Computed values

monoclinic Y₃Sc₂InN₆ (#12)
functional: PBEsol
bulk elastic modulus: 180 GPa

orthorhombic NbVO₅ (#31), +1.6% biaxial strain parallel to (001)
functional: r2SCAN
remark: without LO-TO splitting
maximum zone-center phonon frequency (no LO-TO splitting): 1001 cm⁻¹

rhombohedral BaSrPdGa (#160), at p = 2 GPa
functional: r2SCAN
remark: without LO-TO splitting
maximum zone-center phonon frequency (no LO-TO splitting): 190 cm⁻¹

tetragonal ZnAlBSe₄ (#82)
functional: r2SCAN
average volume per atom: 22.0 Å3/atom

ZnSc2GeO6 (P-3m1)
functional: r2SCAN0
theoretical smallest valence-to-conduction band gap at the same k-point: 1.037 eV

cubic HfAuAl (#216)
functional: OFR2
average volume per atom: 19.9 Å3/atom

tetragonal AlBP₂ (#115)
functional: LDA
average volume per atom: 15.4 Å3/atom

rhombohedral Nb₃ReS₈ (#160)
functional: vdW-DF3-opt2
average volume per atom: 18.5 Å3/atom